First-principles data

Within RPBE, Mg at the coincidence interface of Cu(111) with C-terminated 3C-SiC(-1-1-1) (one solute atom per 0.72 nm², matched at 13:9 surface cells, rotated by 13.9°, SiC strained by -1.4% and -1.4%) (remark: the same calculation in r2SCAN missed its lab check; an idealized interface, with no sites tried inside the SiC; includes a transfer of charge that parted faces wouldn't have) is found to have a solute-induced change in the work of separation per solute atom in the Rice-Wang model, solute on the SiC side after fracture (negative = embrittling) of -0.77 eV.

Within RPBE, Si-site As at the coincidence heterointerface of NiSi₂(111) (Si termination) with TaN(0001) (WC prototype, Ta termination) (area per solute 0.88 nm², supercell with 7:12 surface cells, rotation angle 10.9°, in-plane strains in TaN of -1% and -1%) (remark: the same calculation in r2SCAN missed its lab check; an idealized interface, with no sites tried inside the TaN; the conductor would break within itself first) is found to have a solute-induced change in the work of separation per solute atom in the Rice-Wang model, solute on the NiSi₂ side after fracture (negative = embrittling) of -0.70 eV.

Within GGA-PBEsol, Mg on Al sites at the (211) twin boundary in θ-CuAl₂ (Γ = 1/0.74 atoms/nm²) (remark: not checked against measurements) is found to have a Rice-Wang embrittlement energy per solute atom, signed negative for embrittlers and positive for cohesion enhancers, solute at its lowest-energy site on either fracture surface of -0.18 eV.

Within RPBE, Bi-doped Σ11 (332)[11̄0] symmetric tilt grain boundary in bcc Mo (Γ = 1/0.93 atoms/nm²) (remark: only its sign in r2SCAN was checked against measurements) is found to have a Rice-Wang embrittlement energy per solute atom, signed negative for embrittlers and positive for cohesion enhancers, solute at its lowest-energy site on either fracture surface of -3.10 eV.